r²SCAN+rVV10 predicts that the band of the Hf-O stretch of O bonded to Hf and La (mixed with the motion of the slab's own bonds; one mode per cell) at the reacting site after the step La-O-H* + Hf(NMe2)4 → La-O-Hf(NMe2)3* + HNMe2 (earlier: LaCp3 binds at O-H and loses Cp as CpH, then H2O replaces the grafted group's Cp with OH, releasing CpH (twice)) on α-cristobalite SiO2(101) slab bearing 4.9 single silanols (≡Si-OH) per square nanometer of surface (cell area 1.6 nm²) (remark: other bonds also changed, which the equation doesn't show; the product may have lower forms) has a mean length of the stretching bonds of 1.887 Å and a Cartesian force constant between the bond's two atoms (along the bond) of 26.9 eV/Å².